Crystal; Case; Functional; Remark; Result
the gas-phase reaction ScCl2(SH) → ScCl2 + SH; -; a collision-limit estimate on r2SCAN-D4//PBE0-D3(BJ); not checked against measurements; "log10 of an upper bound on the high-pressure rate constant in s⁻¹ (200 °C) -25.0; log10 of an upper bound on the high-pressure rate constant in s⁻¹ (300 °C) -17.7; log10 of an upper bound on the high-pressure rate constant in s⁻¹ (400 °C) -12.5"
gas-phase reaction SeHEt → SeH + Et; -; a collision-limit estimate on ωB97M(2)//PBE0-D3(BJ); not checked against measurements; "log10 of an upper bound on the high-pressure rate constant in s⁻¹ (200 °C) -11.4; log10 of an upper bound on the high-pressure rate constant in s⁻¹ (300 °C) -6.3; log10 of an upper bound on the high-pressure rate constant in s⁻¹ (400 °C) -2.7"
gas-phase reaction BCl2(OiPr) → BCl(OiPr) + Cl; -; a collision-limit estimate on ωB97M(2)//PBE0-D3(BJ); not checked against measurements; "log10 of an upper bound on the high-pressure rate constant in s⁻¹ (200 °C) -38.3; log10 of an upper bound on the high-pressure rate constant in s⁻¹ (300 °C) -28.6; log10 of an upper bound on the high-pressure rate constant in s⁻¹ (400 °C) -21.8"
the gas-phase reaction TiBr2 → TiBr + Br; -; a collision-limit estimate on r2SCAN-D4//PBE0-D3(BJ); not checked against measurements; "log10 of an upper bound on the high-pressure rate constant in s⁻¹ (200 °C) -30.0; log10 of an upper bound on the high-pressure rate constant in s⁻¹ (300 °C) -22.0; log10 of an upper bound on the high-pressure rate constant in s⁻¹ (400 °C) -16.3"
gas-phase reaction Si(iBu)Cl3 → SiCl3 + iBu; -; a collision-limit estimate on ωB97M-V//PBE0-D3(BJ); not checked against measurements; "log10 of an upper bound on the high-pressure rate constant in s⁻¹ (200 °C) -22.6; log10 of an upper bound on the high-pressure rate constant in s⁻¹ (300 °C) -15.1; log10 of an upper bound on the high-pressure rate constant in s⁻¹ (400 °C) -9.9"
gas-phase reaction Zn(NEtMe)2 → Zn(NEtMe) + NEtMe; -; a collision-limit estimate on PBE0-D3(BJ); not checked against measurements; "log10 of an upper bound on the high-pressure rate constant in s⁻¹ (200 °C) -10.6; log10 of an upper bound on the high-pressure rate constant in s⁻¹ (300 °C) -5.2; log10 of an upper bound on the high-pressure rate constant in s⁻¹ (400 °C) -1.4"
gas-phase reaction Li(hfac) → Li + hfac; hfac: hexafluoroacetylacetonato; a collision-limit estimate on CCSD(T)//PBE0-D3(BJ); not checked against measurements; "log10 of an upper bound on the high-pressure rate constant in s⁻¹ (200 °C) -40.8; log10 of an upper bound on the high-pressure rate constant in s⁻¹ (300 °C) -30.6; log10 of an upper bound on the high-pressure rate constant in s⁻¹ (400 °C) -23.4"
gas-phase reaction CoCp(cod) → Co(cod) + Cp; cod: 1,5-cyclooctadiene; a collision-limit estimate on ωB97M(2)//PBE0-D3(BJ); "not checked against measurements; far from the other functionals"; "log10 of an upper bound on the high-pressure rate constant in s⁻¹ (200 °C) -36.9; log10 of an upper bound on the high-pressure rate constant in s⁻¹ (300 °C) -26.9; log10 of an upper bound on the high-pressure rate constant in s⁻¹ (400 °C) -19.8"
gas-phase reaction In(SiMe3)3 → In(SiMe3)2 + SiMe3; -; a collision-limit estimate on ωB97M(2)//PBE0-D3(BJ); not checked against measurements; "log10 of an upper bound on the high-pressure rate constant in s⁻¹ (200 °C) -8.9; log10 of an upper bound on the high-pressure rate constant in s⁻¹ (300 °C) -3.9; log10 of an upper bound on the high-pressure rate constant in s⁻¹ (400 °C) -0.4"
gas-phase reaction Ir(nacnac)3 → Ir(nacnac)2 + nacnac; nacnac: N,N'-dimethyl-2,4-pentanediiminato; a collision-limit estimate on ωB97M(2)//PBE0-D3(BJ); not checked against measurements; "log10 of an upper bound on the high-pressure rate constant in s⁻¹ (200 °C) -18.6; log10 of an upper bound on the high-pressure rate constant in s⁻¹ (300 °C) -11.3; log10 of an upper bound on the high-pressure rate constant in s⁻¹ (400 °C) -6.1"
gas-phase reaction In(nacnac)3 → In(nacnac)2 + nacnac; nacnac: N,N'-dimethyl-2,4-pentanediiminato; a collision-limit estimate on PBE0-D3(BJ); not checked against measurements; "log10 of an upper bound on the high-pressure rate constant in s⁻¹ (200 °C) -13.2; log10 of an upper bound on the high-pressure rate constant in s⁻¹ (300 °C) -6.9; log10 of an upper bound on the high-pressure rate constant in s⁻¹ (400 °C) -2.5"
gas-phase reaction GaCl2(dmp) → GaCl2 + dmp; dmp: 3-dimethylaminopropyl; a collision-limit estimate on ωB97M(2)//PBE0-D3(BJ); not checked against measurements; "log10 of an upper bound on the high-pressure rate constant in s⁻¹ (200 °C) -25.1; log10 of an upper bound on the high-pressure rate constant in s⁻¹ (300 °C) -17.1; log10 of an upper bound on the high-pressure rate constant in s⁻¹ (400 °C) -11.4"
gas-phase reaction SeHF → SeH + F; -; a collision-limit estimate on CCSD(T)//PBE0-D3(BJ); not checked against measurements; "log10 of an upper bound on the high-pressure rate constant in s⁻¹ (200 °C) -18.8; log10 of an upper bound on the high-pressure rate constant in s⁻¹ (300 °C) -12.7; log10 of an upper bound on the high-pressure rate constant in s⁻¹ (400 °C) -8.5"
gas-phase reaction TaCl4(OEt) → TaCl3(OEt) + Cl; -; a collision-limit estimate on ωB97M-V//PBE0-D3(BJ); not checked against measurements; "log10 of an upper bound on the high-pressure rate constant in s⁻¹ (200 °C) -23.9; log10 of an upper bound on the high-pressure rate constant in s⁻¹ (300 °C) -16.8; log10 of an upper bound on the high-pressure rate constant in s⁻¹ (400 °C) -11.8"
gas-phase reaction TiCl3(OSiMe3) → TiCl3 + OSiMe3; -; a collision-limit estimate on ωB97M(2)//PBE0-D3(BJ); not checked against measurements; "log10 of an upper bound on the high-pressure rate constant in s⁻¹ (200 °C) -34.3; log10 of an upper bound on the high-pressure rate constant in s⁻¹ (300 °C) -25.1; log10 of an upper bound on the high-pressure rate constant in s⁻¹ (400 °C) -18.6"
gas-phase reaction YI → Y + I; -; a collision-limit estimate on r2SCAN-D4//PBE0-D3(BJ); not checked against measurements; "log10 of an upper bound on the high-pressure rate constant in s⁻¹ (200 °C) -24.5; log10 of an upper bound on the high-pressure rate constant in s⁻¹ (300 °C) -17.6; log10 of an upper bound on the high-pressure rate constant in s⁻¹ (400 °C) -12.8"
gas-phase reaction InH2(SMe) → InH2 + SMe; -; a collision-limit estimate on PBE0-D3(BJ); not checked against measurements; "log10 of an upper bound on the high-pressure rate constant in s⁻¹ (200 °C) -15.3; log10 of an upper bound on the high-pressure rate constant in s⁻¹ (300 °C) -9.6; log10 of an upper bound on the high-pressure rate constant in s⁻¹ (400 °C) -5.6"
gas-phase reaction SnCl(OH)3 → SnCl(OH)2 + OH; -; a collision-limit estimate on ωB97M(2)//PBE0-D3(BJ); not checked against measurements; "log10 of an upper bound on the high-pressure rate constant in s⁻¹ (200 °C) -23.3; log10 of an upper bound on the high-pressure rate constant in s⁻¹ (300 °C) -16.2; log10 of an upper bound on the high-pressure rate constant in s⁻¹ (400 °C) -11.2"
gas-phase reaction Ta(NtBu)Br3 → Ta(NtBu)Br2 + Br; -; a collision-limit estimate on r2SCAN-D4//PBE0-D3(BJ); not checked against measurements; "log10 of an upper bound on the high-pressure rate constant in s⁻¹ (200 °C) -27.9; log10 of an upper bound on the high-pressure rate constant in s⁻¹ (300 °C) -19.9; log10 of an upper bound on the high-pressure rate constant in s⁻¹ (400 °C) -14.4"
gas-phase reaction WF6 → WF5 + F; -; a collision-limit estimate on ωB97M-V//PBE0-D3(BJ); "not checked against measurements; may be wrong, to judge by measurements"; "log10 of an upper bound on the high-pressure rate constant in s⁻¹ (200 °C) -33.5; log10 of an upper bound on the high-pressure rate constant in s⁻¹ (300 °C) -24.4; log10 of an upper bound on the high-pressure rate constant in s⁻¹ (400 °C) -18.0"
the gas-phase reaction InMe2(NMe2) → InMe2 + NMe2; -; a collision-limit estimate on CCSD(T)//PBE0-D3(BJ); not checked against measurements; "log10 of an upper bound on the high-pressure rate constant in s⁻¹ (200 °C) -10.2; log10 of an upper bound on the high-pressure rate constant in s⁻¹ (300 °C) -5.0; log10 of an upper bound on the high-pressure rate constant in s⁻¹ (400 °C) -1.3"
gas-phase reaction Si(SiH3)(NMe2)3 → Si(SiH3)(NMe2)2 + NMe2; -; a collision-limit estimate on ωB97M(2)//PBE0-D3(BJ); not checked against measurements; "log10 of an upper bound on the high-pressure rate constant in s⁻¹ (200 °C) -23.1; log10 of an upper bound on the high-pressure rate constant in s⁻¹ (300 °C) -15.5; log10 of an upper bound on the high-pressure rate constant in s⁻¹ (400 °C) -10.2"
gas-phase reaction InCl3(NHMe2) → InCl3 + HNMe2; -; a collision-limit estimate on ωB97M(2)//PBE0-D3(BJ); not checked against measurements; "log10 of an upper bound on the high-pressure rate constant in s⁻¹ (200 °C) 1.9; log10 of an upper bound on the high-pressure rate constant in s⁻¹ (300 °C) 4.7; log10 of an upper bound on the high-pressure rate constant in s⁻¹ (400 °C) 6.7"
the gas-phase reaction P(NHMe)3 → P(NHMe)2 + NHMe; -; a collision-limit estimate on PBE0-D3(BJ); not checked against measurements; "log10 of an upper bound on the high-pressure rate constant in s⁻¹ (200 °C) -14.0; log10 of an upper bound on the high-pressure rate constant in s⁻¹ (300 °C) -8.2; log10 of an upper bound on the high-pressure rate constant in s⁻¹ (400 °C) -4.0"
gas-phase reaction Al(NH2)2(NMe2) → Al(NH2)(NMe2) + NH2; -; a collision-limit estimate on ωB97M-V//PBE0-D3(BJ); not checked against measurements; "log10 of an upper bound on the high-pressure rate constant in s⁻¹ (200 °C) -32.3; log10 of an upper bound on the high-pressure rate constant in s⁻¹ (300 °C) -23.5; log10 of an upper bound on the high-pressure rate constant in s⁻¹ (400 °C) -17.3"
the gas-phase reaction InMe3(NCMe) → InMe3 + MeCN; NCMe: acetonitrile; a collision-limit estimate on CCSD(T)//PBE0-D3(BJ); not checked against measurements; "log10 of an upper bound on the high-pressure rate constant in s⁻¹ (200 °C) 12.0; log10 of an upper bound on the high-pressure rate constant in s⁻¹ (300 °C) 12.9"
the gas-phase reaction [ZnH(OH)]2 → 2 ZnH(OH); -; a collision-limit estimate on ωB97M(2)//PBE0-D3(BJ); not checked against measurements; "log10 of an upper bound on the high-pressure rate constant in s⁻¹ (200 °C) 0.7; log10 of an upper bound on the high-pressure rate constant in s⁻¹ (300 °C) 3.6; log10 of an upper bound on the high-pressure rate constant in s⁻¹ (400 °C) 5.6"
the gas-phase reaction GaEt3(OH2) → GaEt3 + H2O; -; a collision-limit estimate on CCSD(T)//PBE0-D3(BJ); "not checked against measurements; at the collision or kT/h limit"; log10 of an upper bound on the high-pressure rate constant in s⁻¹ (300 °C) 13.1
gas-phase reaction GeMe3(iBu) → GeMe3 + iBu; -; a collision-limit estimate on r2SCAN-D4//PBE0-D3(BJ); not checked against measurements; "log10 of an upper bound on the high-pressure rate constant in s⁻¹ (200 °C) -12.6; log10 of an upper bound on the high-pressure rate constant in s⁻¹ (300 °C) -6.9; log10 of an upper bound on the high-pressure rate constant in s⁻¹ (400 °C) -2.9"
the gas-phase reaction TaF3(OH)2 → TaF2(OH)2 + F; -; a collision-limit estimate on r2SCAN-D4//PBE0-D3(BJ); not checked against measurements; "log10 of an upper bound on the high-pressure rate constant in s⁻¹ (200 °C) -47.9; log10 of an upper bound on the high-pressure rate constant in s⁻¹ (300 °C) -36.5; log10 of an upper bound on the high-pressure rate constant in s⁻¹ (400 °C) -28.5"
gas-phase reaction [ZnMe(OEt)]2 → 2 ZnMe(OEt); -; a collision-limit estimate on PBE0-D3(BJ); not checked against measurements; "log10 of an upper bound on the high-pressure rate constant in s⁻¹ (200 °C) 3.0; log10 of an upper bound on the high-pressure rate constant in s⁻¹ (300 °C) 5.9; log10 of an upper bound on the high-pressure rate constant in s⁻¹ (400 °C) 7.9"
the gas-phase reaction Co(iPrCp)2 → Co(iPrCp) + iPrCp; -; a collision-limit estimate on ωB97M-V//PBE0-D3(BJ); "not checked against measurements; a ground state's spin is unsure"; "log10 of an upper bound on the high-pressure rate constant in s⁻¹ (200 °C) -17.4; log10 of an upper bound on the high-pressure rate constant in s⁻¹ (300 °C) -10.6; log10 of an upper bound on the high-pressure rate constant in s⁻¹ (400 °C) -5.8"